crystal, case, functional, remark, isotropic ¹³⁷Ba hyperfine coupling a [MHz], anisotropic ¹³⁷Ba hyperfine parameter b (A∥ = a + 2b) [MHz]
m-hafnia, "substitutional barium on the hafnium site next to substitutional tantalum on the hafnium site, charge -2, spin 1/2, about C1 symmetry, nucleus: Ba with 7 O at 2.36 to 2.59 Å, part of the defect, 3.35 Å from the atom with the most spin", HSE06 hybrid DFT, the isotropic part lacks core polarization, -2.70, 0.42